AgCu3Y2 (space group P4mm) by r2SCAN => electrons per atom (filled shells, Y 4d) 2.4, band centre from the Fermi level (filled shells, Y 4d) -2.23 eV, electrons per atom (filled shells, Cu 3d) 9.7, band centre from the Fermi level (filled shells, Cu 3d) -3.06 eV, electrons per atom (filled shells, Ag 4d) 9.7, band centre from the Fermi level (filled shells, Ag 4d) -5.40 eV
Sc5Mg2Co2Pd (space group P4/mbm) by r2SCAN => electrons per atom (filled shells, Sc 3d) 2.0, band centre from the Fermi level (filled shells, Sc 3d) -1.53 eV, electrons per atom (filled shells, Co 3d) 8.0, band centre from the Fermi level (filled shells, Co 3d) -1.70 eV, electrons per atom (filled shells, Pd 4d) 9.3, band centre from the Fermi level (filled shells, Pd 4d) -3.55 eV
F6NiRbSc (space group Imma) by r²SCAN+U => electrons per atom (filled shells, Rb 4p) 6.0, band centre from the valence band top (filled shells, Rb 4p) -9.11 eV, electrons per atom (filled shells, Ni 3d) 8.1, band centre from the valence band top (filled shells, Ni 3d) -1.61 eV, electrons per atom (filled shells, Sc 3d) 1.0, band centre from the valence band top (filled shells, Sc 3d) -4.16 eV
Ba2GeZn (space group P21/m) by r2SCAN => electrons per atom (filled shells, Ba 5p) 6.0, band centre from the Fermi level (filled shells, Ba 5p) -14.24 eV, electrons per atom (filled shells, Zn 3d) 10, band centre from the Fermi level (filled shells, Zn 3d) -7.35 eV, electrons per atom (filled shells, Ge 4s) 1.8, band centre from the Fermi level (filled shells, Ge 4s) -7.81 eV
BaCu8P4 (space group I4/m) by r2SCAN => electrons per atom (filled shells, Ba 5p) 6.0, band centre from the Fermi level (filled shells, Ba 5p) -13.94 eV, electrons per atom (filled shells, Cu 3d) 9.7, band centre from the Fermi level (filled shells, Cu 3d) -3.34 eV, electrons per atom (filled shells, P 3p) 4.4, band centre from the Fermi level (filled shells, P 3p) -4.05 eV
GeMn2O6Zn (space group R3) by r²SCAN+U => electrons per atom (filled shells, Zn 3d) 9.9, band centre from the valence band top (filled shells, Zn 3d) -5.79 eV, electrons per atom (filled shells, Mn 3d) 5.0, band centre from the valence band top (filled shells, Mn 3d) -3.83 eV, electrons per atom (filled shells, Ge 4s) 0.6, band centre from the valence band top (filled shells, Ge 4s) -8.75 eV
NiO6Pd2Rb2 (space group C2/m) by r²SCAN+U => electrons per atom (filled shells, O 2p) 5.0, band centre from the valence band top (filled shells, O 2p) -2.90 eV
K6Na14Tl18Zn (space group Pm-3) by r2SCAN => electrons per atom (filled shells, Tl 6p) 2.2, band centre from the valence band top (filled shells, Tl 6p) -1.72 eV
BaGe4Pt4 (space group I4/m) by r2SCAN => electrons per atom (filled shells, Ba 5p) 6.0, band centre from the Fermi level (filled shells, Ba 5p) -14.23 eV, electrons per atom (filled shells, Pt 5d) 9.0, band centre from the Fermi level (filled shells, Pt 5d) -4.09 eV, electrons per atom (filled shells, Ge 4s) 1.5, band centre from the Fermi level (filled shells, Ge 4s) -9.54 eV
Ba4Cu2O7 (space group P21/c) by r2SCAN => electrons per atom (filled shells, Ba 5p) 5.9, band centre from the valence band top (filled shells, Ba 5p) -10.77 eV, electrons per atom (filled shells, Cu 3d) 9.1, band centre from the valence band top (filled shells, Cu 3d) -2.94 eV, electrons per atom (filled shells, O 2p) 5.2, band centre from the valence band top (filled shells, O 2p) -1.73 eV
Au2InSc2 (space group P4/mbm) by r2SCAN => electrons per atom (filled shells, In 5p) 2.6, band centre from the Fermi level (filled shells, In 5p) -2.70 eV
AsCuMnO6 (space group P-31c) by r²SCAN+U => electrons per atom (filled shells, Cu 3d) 9.0, band centre from the Fermi level (filled shells, Cu 3d) -4.84 eV, electrons per atom (filled shells, Mn 3d) 4.8, band centre from the Fermi level (filled shells, Mn 3d) -4.15 eV, electrons per atom (filled shells, As 4s) 0.6, band centre from the Fermi level (filled shells, As 4s) -9.67 eV